Simulation summary

Formula, Space group, Theory, Lowest zone-center optical phonon frequency (negative if imaginary) [1/cm]
Ti2Ta2C3, C2/m, GGA-PBEsol, 146.7
ordered Cd0.4Hg0.2Zn0.4S, Cm, SevenNet-0 (machine-learned potential), 33.70
RuTlTeO6, P312, GGA-PBEsol, 83.83
Mn-Fe-Pd-Ni compound Mn2FePdNi2, P4mm, GGA-PBEsol, 97.51
SnSi6C, Cm, PET-OMat-S (machine-learned potential), 77.20
silver zinc fluoride Ag3Zn2F8, C2/m, GGA-PBEsol, 29.65
Pt-Ni-Al compound PtNiAl3, P3m1, PET-OMat-S (machine-learned potential), 142.1
Co-Pd-Ni compound Co4PdNi, Amm2, GGA-PBEsol, 104.2
Zr-Ag compound Zr4Ag3, I4/mmm, PET-MAD-S 1.6 (machine-learned potential), 75.23
Co-Cu compound Co3Cu4, Imm2, PET-OMat-S (machine-learned potential), 68.34
vanadium tungsten silicide VW4Si3, I4/mcm, GGA-PBEsol, 104.2
Ba-Pt-Al compound BaPtAl2, R3m, GGA-PBEsol, 63.41
strontium hafnium phosphide SrHfP2, R3m, PET-MAD-S 1.6 (machine-learned potential), 92.20
NiGe2, Fm-3m, MACE-MPA-0 (machine-learned potential), 168.8
Mn-Fe-Co compound Mn2FeCo, R3m, GGA-PBEsol, 122.7
TiNiGeSi, Pmn2_1, SevenNet-0 (machine-learned potential), 43.29